Computed values

| Compound | System | Functional | Remark | Result |
|---|---|---|---|---|
| fluorinated m-HfO2(-111) with 18.3 F/nm² | ligand transfer F* + AlCl(CH3)2 → CH3* + AlFCl(CH3), which hands CH3 to a top Hf atom (originally bonded to 5 F and 3 O; already with 1 CH3 in place of as many F), 1.31 nm² cell | RPBE//r2SCAN+rVV10 | r2SCAN+rVV10 missed its lab check on barriers; a higher saddle may lie on the way; a lower path may exist; a surface atom is also pulled from its site; the barrier may be largely the molecule's release from another site; the product has a lower form; the starting surface has a lower form; the surface is metastable, as it has a lower form; this method's largest rise lies between other states | overall barrier (largest rise from any state to a later one, desorption included) 0.77 eV |
| bare Ru(0001) | inhibitor layer of FC6H4NH2 (bound by FC6H4NH2 → C6H5NF* + ½ H2), 1.57 nm² cell, 0.6 molecules per nm² | r2SCAN+rVV10 | - | work function 4.66 eV |
| HCOOH* → CHOH* + O* on Rh(111) already carrying 6.0 × 10¹⁴ CO/cm² | 1.01 nm² cell | harmonic transition-state theory on r2SCAN+rVV10//rev-vdW-DF2 | the same calculation in rev-vdW-DF2 missed its lab check on clean surfaces' barriers; the slab's lower magnetic state isn't used | log10 of the forward rate constant in s⁻¹ (200 °C) -2.2; log10 of the forward rate constant in s⁻¹ (300 °C) 0.1; log10 of the forward rate constant in s⁻¹ (400 °C) 1.8; log10 of the backward rate constant in s⁻¹ (300 °C, per site at unit coverages) 5.6; log10 of the reaction probability per collision from the gas (300 °C, if the layer doesn't block it) -5.9 |
| amorphous InGaZnO4 of low density (4.75 g/cm³) | O atom (of a hydroxyl; neighbours In at 2.23 Å (which has 5 O), In at 2.26 Å (5 O), Zn at 2.37 Å (4 O); H at 0.966 Å; 0.97 Å from the defect) at interstitial H (charge +1; as a hydroxyl; nearest metals In at 2.7 Å, In at 2.8 Å, Zn at 2.9 Å, In at 3.2 Å and In at 3.6 Å) | HSE06 ΔSCF on r2SCAN geometries | a learned potential made the glass; includes a lasting rearrangement of the glass; without the cell's charged background, about 0.2 eV higher per unit of positive charge | core-level O 1s binding-energy shift (relative to its element's mean in the defect-free film) 1.96 eV |